Computed values

Formula & System & Method & Remark & Result \\
\hline
α-Al$_{2}$O$_{3}$(0001) covered by 15.3 bridging OH groups per nm² & recoil ejection of H from the surface, topmost H, bonded to 1 surface O atom, initial velocity along the outward normal, 1.37 nm² supercell, T = 0 K & HSE06 on r2SCAN geometries & not checked against measurements & ΔE for removal of neutral H to infinity (all atoms frozen) 5.06 eV \\
rearranged form of bare monoclinic HfO2(001), then modified (O replaced by S: 0.9 per nm²) & recoil ejection of S from the surface, kick along the outward normal to the S atom, which has 3 S-Hf bonds to the surface and is outermost, 1.06 nm² cell at 0 K & r²SCAN & not checked against measurements & ΔE for removal of neutral S to infinity (all atoms frozen) 7.78 eV \\
N/Cu(111) at a coverage of 18.2 atoms/nm² & recoil ejection of N from the surface, outermost N atom with 4 N-Cu bonds to the surface, recoil along the outward surface normal, 0.66 nm² cell, 0 K & r²SCAN & this method missed its lab check on differences between elements' cohesive energies & ΔE for removal of neutral N to infinity (all atoms frozen) 5.59 eV \\
F/Al(100) at a coverage of 12.6 atoms/nm² & recoil ejection of F from the surface, outermost F atom with 2 F-Al bonds to the surface, recoil along the outward surface normal, 1.27 nm² cell, 0 K & RPBE on r2SCAN geometries & the same calculation in r2SCAN missed its lab check on differences between elements' cohesive energies & ΔE for removal of neutral F to infinity (all atoms frozen) 7.35 eV \\
clean In$_{0.5}$Ga$_{0.5}$As(110) & recoil ejection of Ga from the surface, PKA: Ga, 3 Ga-As bonds to the surface, depth 0.84 Å below the highest atom, polar angle 25° from the outward normal, random unblocked azimuth, 1.46 nm² cell, 0 K & r²SCAN & not checked against measurements & ΔE for removal of neutral Ga to infinity (all atoms frozen) 5.85 eV \\
initially bare Ge(100), with buckled dimers (p(2×2)), then modified (added F: 6.3 per nm²) & recoil ejection of F from the surface, kick along the outward normal to the F atom, which has 1 F-Ge bond to the surface and is outermost, 1.28 nm² cell at 0 K & r2SCAN+rVV10 on r2SCAN geometries & the same calculation in r2SCAN missed its lab check on differences between elements' cohesive energies & ΔE for removal of neutral F to infinity (all atoms frozen) 4.69 eV \\
H-passivated Si(110) (initially one H per top-layer Si) with HF added at a coverage of 1.6 nm⁻² & recoil ejection of SiHF2 from the surface, whole SiHF$_{2}$ group kicked along the outward surface normal, 1 Si–Si bond to the surface, group's Si atom 0.91 Å below the topmost atom, 1.25 nm² cell, 0 K & r²SCAN & this method missed its lab check on differences between elements' cohesive energies & energy cost of removing a neutral SiHF$_{2}$ group with both fragment and surface held rigid 2.98 eV \\
fluorinated wurtzite ZnO(0001), with 5.6 bridging F per nm² & recoil ejection of ZnF from the surface, Zn at z$_{top}$ − 1.10 Å (z$_{top}$ = highest atom), ZnF kicked as one unit along the outward normal with its shared ligands, bonded to the surface via 3 Zn-O, 1 Zn-F and 2 F-Zn, A = 1.08 nm², T = 0 K & RPBE on r2SCAN geometries & not checked against measurements & energy cost of removing a neutral ZnF group with both fragment and surface held rigid 6.30 eV \\
GaN(0001), with H on three in four of the top Ga atoms & recoil ejection of GaH from the surface, kick along the outward normal to the group GaH as a whole, which has 3 Ga-N bonds to the surface and whose Ga lies 1.55 Å below the highest atom, 1.05 nm² cell at 0 K & r2SCAN+rVV10 on r2SCAN geometries & not checked against measurements & energy cost of removing a neutral GaH group with both fragment and surface held rigid 7.96 eV \\
bare anatase TiO2(001) & recoil ejection of O from the surface, kick along the outward normal to the O atom, which has 3 O-Ti bonds to the surface and lies 0.92 Å below the highest atom, 1.28 nm² cell at 0 K & r²SCAN & not checked against measurements & ΔE for removal of neutral O to infinity (all atoms frozen) 8.55 eV \\
AlN(0001) with NH$_{2}$ on three in four of the top Al atoms and NH$_{3}$ on the rest & recoil ejection of H from the surface, topmost H, bonded to 1 surface N atom, initial velocity along the outward normal, 1.00 nm² supercell, T = 0 K & HSE06 on r2SCAN geometries & not checked against measurements & ΔE for removal of neutral H to infinity (all atoms frozen) 5.02 eV \\
(101) face of α-cristobalite SiO$_{2}$ carrying 4.9 F per nm² and then 0.6 added HF per nm² & recoil ejection of H from the surface, topmost H, bonded to 1 surface O atom, initial velocity along the outward normal, 1.63 nm² supercell, T = 0 K & PBEsol on r2SCAN geometries & not checked against measurements & ΔE for removal of neutral H to infinity (all atoms frozen) 5.87 eV \\
rearranged form of fluorinated β-Ga2O3(010), with terminal F and bridging F & recoil ejection of O from the surface, outward normal impulse on the oxygen atom, bound to the surface via 4 gallium neighbors and recessed 3.01 Å from the highest atom, 1.37 nm² simulation cell at 0 K & HSE06 on r2SCAN geometries & not checked against measurements & ΔE for removal of neutral O to infinity (all atoms frozen) 8.00 eV \\
fluorinated monoclinic ZrO$_{2}$($\bar{1}$11) surface with 18.0 F atoms per nm² & recoil ejection of O from the surface, PKA: O, 3 O-Zr bonds to the surface, depth 1.89 Å below the highest atom, polar angle 25° from the outward normal, random unblocked azimuth, 1.33 nm² cell, 0 K & r²SCAN & not checked against measurements & ΔE for removal of neutral O to infinity (all atoms frozen) 9.50 eV \\
Si$_{0.5}$Ge$_{0.5}$(100)-(2 × 1) with singly H-capped dimer atoms and 19.6 × 10¹⁴ cm⁻² of added O & recoil ejection of SiO from the surface, kick along the outward normal to the group SiO as a whole with ligands that it shared with its neighbours, which has 2 Si-O, 1 Si-Ge and 1 O-Si bonds to the surface and whose Si lies 4.75 Å below the highest atom, 1.22 nm² cell at 0 K & HSE06 on r2SCAN geometries & not checked against measurements & energy cost of removing a neutral SiO group with both fragment and surface held rigid 12.54 eV \\
initially bare Mo(110), then modified (added H: 10.7 per nm²) & recoil ejection of H from the surface, kick along the outward normal to the H atom, which has 3 H-Mo bonds to the surface and is outermost, 0.84 nm² cell at 0 K & r2SCAN+rVV10 on r2SCAN geometries & the same calculation in r2SCAN missed its lab check on differences between elements' cohesive energies & ΔE for removal of neutral H to infinity (all atoms frozen) 3.22 eV \\